DFT results

rhombohedral CSeY2 (space group R-3m)
functional: rev-vdW-DF2
density: 5.61 g/cm³
energy above competing phases: -38 meV/atom

pyrochlore Mn2O7Y2
functional: r²SCAN
density: 5.47 g/cm³
energy above competing phases: -79 meV/atom
cohesive energy: 6.08 eV/atom

orthorhombic SrSnO3 (space group Pnma)
functional: r²SCAN
density: 6.37 g/cm³
energy above competing phases: -39 meV/atom
cohesive energy: 5.20 eV/atom
measured: density 6.56 g/cm³ (orthorhombic, powder, X-ray density)

monoclinic Bi4LiNb3O14 (space group C2/c)
functional: r2SCAN+rVV10
density: 7.54 g/cm³
energy above competing phases: -8 meV/atom
cohesive energy: 5.52 eV/atom

orthorhombic In4Rh2Sc5 (space group Pbam)
functional: r²SCAN
density: 6.56 g/cm³
energy above competing phases: -4 meV/atom
cohesive energy: 4.46 eV/atom
states at Fermi level: 0.45 per eV per atom

trigonal BiSiTe3 (space group P-31m)
functional: r2SCAN+rVV10
density: 6.12 g/cm³
energy above competing phases: -38 meV/atom
cohesive energy: 3.19 eV/atom

tetragonal F2V (space group P42/mnm)
functional: r²SCAN
density: 3.98 g/cm³
energy above competing phases: -114 meV/atom
cohesive energy: 5.19 eV/atom
measured: density 3.96 g/cm³ (293 K)

monoclinic CaCl2N2Sr3 (space group Cm)
functional: optB86b-vdW
density: 3.85 g/cm³
energy above competing phases: 12 meV/atom